Within r2SCAN (VASP), Te substituting for P at the (111) coherent twin boundary in InP in F-43m (rotation-type twin, total supercell charge +1) (remark: not checked against measurements; uncertain by about 0.005 eV from the potential step across the fault) is found to have a dopant segregation energy at the site closest to the fault plane, taken from the side of the polar fault with the lower dopant energy, negative values meaning segregation is favored of -0.007 eV.